Compound; System; Functional; Remark; Infrared intensity (per cell, field normal to the surface) [km/mol]
(101) surface of α-cristobalite SiO₂ with 4.9 Q³ silanols/nm²; "band of the bend of OH bonded to Si (mixed with the Si-O stretch of OH bonded to Si; motion of the slab's own bonds; the 3rd highest in wavenumber of 3 such; one mode per cell) at the reacting site before the step Mg-O-H* + HfCl4 → Mg-O-HfCl3* + HCl (earlier: MgCp2 binds at O-H and loses Cp as CpH, then H2O replaces the grafted group's Cp with OH, releasing CpH), 1.6 nm² per periodic cell"; rev-vdW-DF2; "not checked against measurements; other bonds also changed, which the equation doesn't show"; 2.9